At the r²SCAN level, Zn2GaAsO6 [C2/c] shows a mean electron mass of 0.27 m_e.

According to r²SCAN+rVV10, VOF3 [P1] has a mean electron mass of 29.00 m_e.

According to r²SCAN, ZrSnO4 [C2/c] has a mean electron mass of 0.76 m_e.

According to r²SCAN+U, CsCrAs2O7 [P21/c] has a mean electron mass of 4.30 m_e.